Calculated properties

MACE-MPA-0 (machine-learned potential) predicts that a neutral Si vacancy in Co6BSi2 in P-62m (27-atom cell, from the pure elements) has a formation energy of 2.6 eV.

DFT-PBEsol predicts that Au₅Cu₂ in C2/c has a density of states within about 0.4 eV of the Fermi level of 0.314 states/eV per atom, a shear modulus (Hill average) of 26.24 GPa, a Young's modulus (Hill average) of 74.86 GPa, a Poisson's ratio (Hill average) of 0.426, a longitudinal speed of sound in a polycrystal of 3.470 km/s and a transverse speed of sound in a polycrystal of 1.244 km/s.

DFT-r2SCAN predicts that a (110)-oriented Rb₂CoO₃ surface in Cmce (7.8-Å-thick slab) (remark: not the ground state) has a magnetic moment of 0.6 μB/atom.

OFR2 gives La₅Ag in P4/mmm a density of states within about 0.4 eV of the Fermi level of 1.471 states/eV per atom.

DFT-HSE06 predicts that Ba-site Y in ordered Ba₀.₂₅Sr₀.₇₅O in Cmmm (1 out of 4) has a calculated widest gap near the Fermi level of 4.187 eV and a calculated gap between filled and empty levels of 0.000 eV.

r2SCAN+D3(BJ) predicts that an atomically thin sheet of MgBi₂Te₄ in R3̄m (N = 2 layers) has an electron affinity of 3.9 eV.

HSE03 predicts that AgAuHg₂S₂ in P1̄ (remark: doubtful: it includes the strain energy of another functional's geometry) has an energy of mixing from AuHgS and AgHgS in the C2/m structure of -4.582 meV/atom.

HSE12s gives a (101̄1)-oriented Rh₃In₄ surface in R3̄m (11.5-Å-thick slab) a work function of 4.1 eV.